DFT results

At the transition-state theory on rev-vdW-DF2//r²SCAN+rVV10 level, the reaction WF6 → WF5* + F* (dissociative adsorption) on clean Pt(111) (slab model with a 1.07 nm² lateral cell) (remark: r2SCAN+rVV10 missed its lab check on barriers; a higher saddle may lie on the way; its electronic state is in doubt) shows a log10(k/s⁻¹) from the adsorbed state at 300 °C of 1.5 and a log10(k/s⁻¹) from the adsorbed state at 400 °C of 3.0. At the rev-vdW-DF2 level, an ordered monolayer of the sulfonic acid C4H10O3S (R-SO3H → RSO3* + ½ H2, R = butyl) on pristine NiAl(110) (packing density 3.46 molecules/nm², 2 per supercell) (remark: this kind of calculation missed its lab check) shows a height of the monolayer's topmost atom above that of the uncoated surface, excluding hydrogen atoms of 6.5 angstrom. At the r²SCAN ΔSCF on HSE06 geometries level, an Al atom (bonded to 4 O at 1.76 to 1.86 Å and 1 F at 1.91 Å; bonded to the added F; 0.2 Å into the amorphous InGaZnO4 from the interface) at an O vacancy with added F (charge +1; 0.7 Å into the amorphous Al2O3 from the interface) in a stack of a-Al₂O₃ on a-InGaZnO₄ (remark: atoms' shifts narrowly missed their lab check; one small model of the interface; includes a wider rearrangement of the stack; the frozen core made Al's shifts 12% off in test molecules; the band offset between the layers probably has the wrong sign) shows an Al 2p core-level shift with respect to the mean binding energy in the interior of a-Al₂O₃ without the defect of 0.05 eV. At the r²SCAN+rVV10 level, a slab model of the tetragonal Hf₀.₅Zr₀.₅O₂ (100) surface (P42/nmc, free-standing, 8 cation layers) (3.6 × 3.6 × 5.2 Å indexing cell, Hf,Zr alternating planes, 2 N for 3 O, 1× on each face per 37 Å²) (remark: not checked against measurements; it may have no barrier to the lower form; only metastable) shows a surface formation energy (mean of both faces, relative to the crystal and free NH3 and H2O at 0 K) of 3.85 J m-2, a relative energy ΔE with the bulk m-phase (P21/c) and isolated NH₃ and H₂O at 0 K as reference states of 1209.6 meV per cation, an excess energy over the most stable geometry identified for the same slab of 48 meV per cation and a magnitude of the vacuum-level step across the film of 0.23 eV. At the HSE06 ΔSCF level, a Si atom (bonded to 3 O at 1.61 to 1.66 Å and 1 Si at 2.27 Å; 2.6 Å from the defect's centre; 1.6 Å into the amorphous SiO2 from the interface) at an O vacancy (charge 0; 0.6 Å into the amorphous SiO2 from the interface) in a stack of orthorhombic Hf0.5Zr0.5O2(100) on amorphous SiO2 (remark: atoms' shifts narrowly missed their lab check; one small model of the interface; the alloy is an ordered stand-in; includes a wider rearrangement of the stack; the frozen core made Si's shifts 12% too large in test molecules) shows a Si 2p core-level shift with respect to the mean binding energy in the interior of a-SiO₂ without the defect of -1.37 eV. According to RPBE//rev-vdW-DF2, the reaction CH2NH2* → CHNH2* + H* on Si-terminated Mo5Si3(110) (remark: not checked against measurements) has a reaction energy relative to isolated adsorbed species, without coadsorbate interactions of -0.07 eV. At the DFT (PBEsol) level, the band of the Si-O stretch of OH bonded to Si (mixed with the motion of the slab's own bonds; bend of OH bonded to Si; the lower in wavenumber of 2 such; one mode per cell) at the reacting site after the step O-HfI3* + H2S → O-HfI2(SH)* + HI (earlier: HfI4 binds at O-H and loses I as HI) on α-cristobalite SiO₂(101) surface with 4.9 single silanol groups per nm² (computational cell 1.6 nm² in area) (remark: the product may have lower forms) shows an avg. bond length (stretching bonds) of 1.624 angstrom. At the HSE06-D3(BJ)//r²SCAN+rVV10 level, the etch step (*N)2SiCl2 + HF(g) → (*N)SiCl2F + *NH (HF breaking the Si-N back bond; once the site has reacted with 1 HCl; the site also has a dative bond to *NH2) on β-Si3N4(0001) with 6.0 Cl and 6.0 NH per nm² (1.50 nm² cell) (remark: r2SCAN+rVV10 missed its lab check on barriers; a barrierless path may exist; includes the relief of any strain from the step before) shows an activation barrier relative to the adsorbed reactants of 0.43 eV, a ΔE‡ measured from the separated reactants of 0.66 eV and an overall E_a (max. rise from any state to a later state) of 0.66 eV. According to DFT (r2SCAN), an interstitial oxygen atom paired with a substitutional phosphorus atom on the molybdenum site in cubic molybdenum (Mo) [Im3̄m] (108-atom host supercell, defects separated by 1.81 Å, no host atom adjacent to both, 5 molybdenum atoms next to the oxygen) has an excess relaxation volume of the pair over the two separated defects combined of -1.7 Å^3, a max. displacement of a matrix atom of 0.14 angstrom, an O Bader charge of -1.38 e, a shortest oxygen-molybdenum distance of 2.12 angstrom, a P Bader charge of -0.33 e and a shortest phosphorus-molybdenum distance of 2.42 angstrom. According to r²SCAN+rVV10, a surface N atom (bonded to 3 Ti, and to C of the adsorbate; 0.2 Å above the adsorbate-free surface's top heavy atom) beside intact adsorbed CO on (111) face of TiN with NH filling all positions of the missing next nitrogen layer (adsorbate coverage of 1.08 per nm²) (remark: an idealized termination; a bond of the surface opens) has a length of the shortest nitrogen–titanium bond of 2.18 angstrom, a longest N–Ti bond of 2.22 angstrom and a r(N_surf–C_ads) of 1.21 angstrom. At the DFT (r2SCAN) level, an O atom (bonded to 3 In and 1 Zn; 3.78 Å from the defect) at an O vacancy with one H 2.2 Å away (charge -1; as H on metal; the missing O was bonded to 1 In and 3 Zn; the metals nearest to the vacant site are Zn at 1.5 Å, In at 1.9 Å, Zn at 2.4 Å, Zn at 2.5 Å and Zn at 3.7 Å) in amorphous In-Ga-Zn oxide (In:Ga:Zn = 2:1:2) (remark: not checked against measurements; a learned potential made the glass; metals trap two of the electrons, and in HSE06 such forms are almost never as stable as charge +1; without the cell's charged background, about 0.2 eV higher per unit of positive charge; with the core hole its sign may differ) shows an O 1s binding energy shift in the initial-state approximation, relative to the O mean in the pristine film of -0.08 eV and an initial-state ΔBE(O 1s) vs. the same atom without the defect of -0.22 eV. At the HSE06 on r²SCAN geometries level, an O atom (bonded to 1 In and 2 Ga; 2.76 Å from the defect) at an O vacancy holding one H (charge +1; as H on metal; the missing O was bonded to 2 In and 1 Ga; nearest metals Ga at 1.7 Å, In at 2.4 Å, In at 2.6 Å, In at 3.3 Å and In at 3.6 Å) in amorphous mixed oxide of indium, gallium and zinc in the atomic proportions 4:1:1 (remark: such values missed their lab check; a learned potential made the glass) shows a ¹⁷O C_Q of 4.77 MHz. According to r²SCAN+rVV10, a Cl atom (in AlCl; bonded to Al) of the adsorbed product of the step O-H* + O-AlMeCl* → (O)2AlCl* + CH4 (earlier: AlMe2Cl monomer binds at O-H and loses Me as CH4) on amorphous Ta₂O₅ with 4.7 OH groups/nm² (adsorbate coverage of 0.79 per nm²) (remark: one small patch, and a learned potential made the glass; the surface is metastable, as it has a lower form; the product may have lower forms) has an internuclear distance of the chlorine-aluminum bond of 2.11 angstrom and a height along the surface normal, measured from the adsorbate-free slab's topmost heavy atom of 0.5 angstrom. According to r²SCAN+rVV10, one Ar atom in amorphous phase of Ga₂O₃ (at one cell's bottleneck, in a ring of 5 Ga and 5 O atoms, centred 1.69 Å from the nearest atom of the undisturbed glass, closest contact Ar to O 2.38 Å) (remark: not checked against measurements; a learned potential made the glass; bonds of the glass change) has an activation energy for permeation, from the gas phase to the top of the easiest path through the glass of 3.99 eV, an E_a for diffusion (highest transition state on the easiest route through the glass vs. the most stable site) of 3.22 eV and a ZPE-corrected minus uncorrected permeation barrier of 0.04 eV. According to r²SCAN + T-matrix, Hf on Al's site in zinc-blende AlAs [F-43m] (charge +1) (remark: not checked against measurements; the defect's scattering is probably a little low; a charged defect's resonance can depend on the cell's size) has a lowest resonant phonon-scattering frequency, sharp or broad, from the scattering phase shifts of 1.8 THz. At the PBEsol on r²SCAN+rVV10 geometries level, a free-standing (-111) film of 6 cation layers cut from monoclinic (P21/c) ZrO2 (with 2 H2O taken up on each face, doped with 2 La for Zr and 1 O vacancy per 44 Å² cell, dopants in the second cation layer) (remark: not checked against measurements; sensitive to the arrangement of H) shows a change in E_vac(dopant side) − E_vac(far side) due to doping of -0.42 eV. According to HISS, a Ga vacancy near the interface of Al2SiO5 on GaN(0001) (6.1 Å into the GaN from interface 1, the Ga face, (0001), of GaN against Al2SiO5, at a site bonded to 4 N) (remark: one site in one model; the defect moves or rebonds away from this site; not converged with the cell's size; the same calculation in HSE06 missed its lab check) has a spacing of the (q/q−1) and (q+1/q) charge transition levels, U_eff = ε(q/q−1) − ε(q+1/q), at q = +3 of 0.84 eV. At the r²SCAN+rVV10 level, a 2-atom Nb cluster on monolayer MoSe2 (remark: this method missed its lab check; reactions weren't searched for, so a lower one may exist) shows an energy of the surface-bond-breaking configuration relative to the lowest-energy intact configuration of -3.77 eV. At the PBEsol on HSE06 geometries level, La on Hf's site next to Ta on Hf's site in HfO2 [Pca21] (charge +1, spin 1/2, about C1 symmetry, nucleus: La with 8 O at 2.29 to 2.91 Å, part of the defect, 2.31 Å from the atom with the most spin) (remark: a lower, rearranged state exists; the electron may be partly the host's own) shows an integrated spin magnetization in the atom's Voronoi volume of 0.035 electrons. At the HSE06 on r²SCAN geometries level, an O atom (bonded to 4 In at 2.08 to 2.24 Å) in a-InGaO (In:Ga = 2:1) (quenched, defect-free, sample ID 3) (remark: such values missed their lab check; a learned potential made the glass) shows a ¹⁷O C_Q of 2.41 MHz. At the DFT (r2SCAN) level, Ta interstitial in a-Al₂O₃ (net charge +4, Fermi energy at midgap, cell average over ground-state sites) (remark: not checked against measurements; a learned potential made the glass) shows a solution energy relative to bulk Ta of 1.75 eV and an E_sol vs. isolated Ta atom of -6.16 eV. At the LC-ωPBE-D3(BJ)/SMD//B3LYP-D4 level, the aqueous cleavage of the Si-Si bond of SiH3-SiH3 (a cluster model of silicon) by HF (no further explicit waters, etchant at 1 mol/L, direct path with no adduct) (remark: this method missed its lab check; the change with temperature is unreliable) shows a common logarithm of the transition-state theory (TST) rate per bond per second in 1 molar etchant at 80 °C of -16.0. According to r²SCAN on HSE06 geometries, molybdenum replacing titanium in tetragonal strontium titanate (charge +1, spin 1/2, about C1 symmetry, nucleus: Ti with 6 O at 1.89 to 2.02 Å, 3.92 Å from the atom with the most spin) (remark: not checked against measurements; some of the distortion may be the host's own) has a ⁴⁷Ti quadrupolar coupling constant of 3.72 MHz. According to hybrid DFT (HSE06), an O vacancy near the interface of orthorhombic Hf₀.₅Zr₀.₅O₂(100) on amorphous Al₂O₃ (distance to interface 2 = 1.0 Å, in a-Al₂O₃, nearest neighbors 2 × Al, 1 × Zr) (remark: one site in one model; this method missed its lab check) has an E(+1/0) − E_v, orthorhombic Hf₀.₅Zr₀.₅O₂ of 3.77 eV, a (+1/0) transition level below the conduction band minimum of orthorhombic Hf₀.₅Zr₀.₅O₂ of 1.80 eV, a +1/0 trap level above the valence band edge of amorphous Al₂O₃ of 3.33 eV and a trap level (+1/0) below E_C of a-Al₂O₃ of 2.10 eV. At the transition-state theory on r²SCAN+rVV10 with PBEsol's prefactor level, a single Nb adatom at an A step (with a square microfacet) of Pd(111) (remark: this method missed its lab check on barriers; the adatom is metastable, as it's lower once it enters or rearranges the surface; the slab's magnetism may be an artefact) shows a rate constant k(25 °C) per path for hops along the step's lower edge of 0.16 s⁻¹, a rate constant k(100 °C) per path for hops along the step's lower edge of 78 s⁻¹, a rate constant k(250 °C) per path for hops along the step's lower edge of 92000 s⁻¹ and a rate constant k(400 °C) per path for hops along the step's lower edge of 4.7e+06 s⁻¹. At the DFT (r2SCAN) level, C on O's site next to Ti on In's site in bixbyite In2O3 [Ia-3] (charge +1, on the In site with 6 O at 2.13 to 2.23 Å) (remark: such values missed their lab check) shows an O 1s ΔBE (initial state, defective minus perfect crystal, 2-atom average at 3.8 Å from the defect center) of 0.12 eV, an O 1s E_B(defective) − E_B(pristine) in the initial-state picture for an atom 4.0 Å from the defect centre of -0.03 eV, an O 1s E_B(defective) − E_B(pristine) in the initial-state picture for an atom 4.4 Å from the defect centre of 0.66 eV and an O 1s E_B(defective) − E_B(pristine) in the initial-state picture for an atom 4.6 Å from the defect centre of 0.61 eV. At the BEEF-vdW on rescaled rev-vdW-DF2 geometries level, N/ZrSi₂(021) with Si termination, N present as an atomic layer (axes c < a < b, 4.9 N atoms/nm²) (remark: the same calculation in rev-vdW-DF2 missed its lab check on pure metals) shows a mean adsorption energy per N atom, N taken from gaseous NH₃ minus 3/2 H₂, negative if exothermic of 0.05 eV. According to ωB97M-V/C-PCM//B3LYP-D4, the cleavage of the Ge–Ge bond in the Ge cluster model GeH₂(GeH₃)-GeH₃ by aqueous OH⁻ (6 additional explicit water molecules, 1 M etchant, direct pathway without adduct formation) (remark: this method missed its lab check; no saddle was found, so a constrained structure stands in for it) has a ΔG‡ of the first step (concerted Ge–O formation and Ge–Ge cleavage) measured from the separated reactants at 25 °C of 101.4 kJ/mol. At the PBEsol on HSE06 geometries level, the complex formed by manganese replacing gallium and a vacancy on the nitrogen sublattice in wurtzite gallium nitride (charge +1, spin 2, about Cs symmetry, nucleus: Mn with 3 N at 1.92 to 1.93 Å, part of the defect and with the most spin) (remark: not checked against measurements; the sign means little, as η is near 1) shows a ⁵⁵Mn quadrupole coupling constant C_Q of -62.7 MHz. According to r²SCAN+rVV10, Zn-Ti co-doped wurtzite AlN with 8.33% Zn and 8.33% Ti on the cation sites ((0001) epitaxial film, biaxial strain of -2%, alloy modelled by one Al₄₀Zn₄Ti₄N₄₈ SQS, spatially uniform P reversal passing through hexagonal BN-like layers) (remark: not checked against measurements) has a ferroelectric switching barrier of 511.2 meV per formula unit, an energy difference between the reversed and initial states at fixed dopant positions of 4.4 meV per formula unit and a switched charge density along c divided by two (P_s) of 140.8 μC/cm². According to ωB97M-V/SMD//B3LYP-D4, the aqueous cleavage of the Si-N bond of Si(OPO(OH)2)(OH)2-NHSiH3 (a cluster model of nitride in phosphoric acid) by HO2⁻ (keeping its O-O bond) (3 additional explicit waters, etchant concentration 1 mol/L, associative mechanism, alternative to the lowest-energy path located) (remark: this method missed its lab check; ωB97M-V's Si-N barriers are far below those from measured etch rates) has a Gibbs free energy barrier at 25 °C (largest rise from the reactants or any preceding minimum) of 66.7 kJ/mol. According to DFT (r2SCAN), a Ga atom (bonded to 4 O; 3.34 Å from the defect) at an O vacancy with two H 3.4 and 5.8 Å away (charge +2; as one H on metal and a hydroxyl; the missing O was bonded to 2 Ga and 1 Zn; the metals nearest to the vacant site are Ga at 1.7 Å, Ga at 2.0 Å, Zn at 2.2 Å, Ga at 3.3 Å and Zn at 3.4 Å) in a-GaZnO (Ga:Zn = 2:1) (remark: not checked against measurements; a learned potential made the glass; includes a lasting rearrangement of the glass; without the cell's charged background, about 0.2 eV higher per unit of positive charge; with the core hole its sign may differ) has a Ga 1s binding energy shift in the initial-state approximation, relative to the Ga mean in the pristine film of 0.45 eV and an initial-state ΔBE(Ga 1s) vs. the same atom without the defect of 0.68 eV.